First-principles data

Q: What does DFT-PBEsol give for simple cubic elemental antimony (at a pressure of 1 GPa)?
A: The mean Fermi velocity is 16.21 10⁵ m/s.

Task: estimate the PBE+D3(BJ) result for α′-Ag<sub>3</sub>In (under biaxial strain of +0.8% in the (111) plane).
Answer: mean Fermi velocity 12.08 10⁵ m/s and mean in-plane stress, positive in tension 0.711 GPa

Task: estimate the LAK result for Pt3Cd (space group Pm-3m) (remark: doubtful).
Answer: mean Fermi velocity 4.115 10⁵ m/s

Q: What does PW91 give for orthorhombic V<sub>2</sub>SiGe (space group Pmmm, No. 47) (remark: doubtful)?
A: The mean Fermi velocity is 4.001 10⁵ m/s.

Task: estimate the PBE+D3 result for InAlAsN (space group Pmm2) (+1.5% biaxial strain in the (001) plane, other dimensions held).
Answer: mean Fermi velocity 7.251 10⁵ m/s

Q: What does PBEsol+SOC give for hexagonal AuCd (space group P-6m2, No. 187) (remark: doubtful)?
A: The mean Fermi velocity is 11.60 10⁵ m/s.

Q: What does DFT-PBEsol give for tetragonal CoAgZn<sub>2</sub> (space group P4/mmm, No. 123)?
A: The mean Fermi velocity is 4.782 10⁵ m/s.

Q: What does r²SCAN+rVV10 give for rhombohedral PbSiPAs (space group R3m, No. 160) (at a pressure of 8 GPa)?
A: The mean Fermi velocity is 11.22 10⁵ m/s.

Task: estimate the SCAN result for LaZrBr2 (space group R3m) (+1% biaxial strain in the (0001) plane).
Answer: mean Fermi velocity 0.997 10⁵ m/s

Task: estimate the DFT-PBE result for monoclinic Pb<sub>3</sub>Sn (space group C2/m, No. 12) (remark: doubtful).
Answer: mean Fermi velocity 11.50 10⁵ m/s

Task: estimate the DFT (LDA) result for trigonal AuInSe<sub>2</sub> (space group P3m1, No. 156) (remark: doubtful).
Answer: mean Fermi velocity 3.700 10⁵ m/s

Task: estimate the DFT-PBEsol result for hexagonal manganese(II) telluride (space group P6<sub>3</sub>/mmc, No. 194) (under biaxial strain of +0.5% in the (11-20) plane).
Answer: mean Fermi velocity 3.270 10⁵ m/s, largest spin moment on one atom 3.767 μB, energy relative to the unstrained cell 0.160 meV/atom and mean in-plane stress, positive in tension 0.391 GPa
In experiments on unstrained MnTe (NiAs type, P63/mmc), the ordered moment is 5 μB (for Mn).

Q: What does PBE+D3(BJ) give for CuGaO2 (space group I4mm) (at 4 GPa)?
A: The mean Fermi velocity is 4.007 10⁵ m/s.

Task: estimate the DFT (r2SCAN) result for Mg2PdZn (space group P4/mmm) (-1% uniaxial strain along [110]) (remark: doubtful).
Answer: mean Fermi velocity 9.929 10⁵ m/s

Task: estimate the RPBE result for cubic CoMn (space group Pm-3m, No. 221) (remark: doubtful).
Answer: mean Fermi velocity 2.813 10⁵ m/s

Task: estimate the AM05 result for CoNiSnSi (space group P4mm) (-0.5% biaxial strain in the (001) plane).
Answer: mean Fermi velocity 3.342 10⁵ m/s, energy relative to the unstrained cell 0.385 meV/atom and mean in-plane stress, positive in tension -0.651 GPa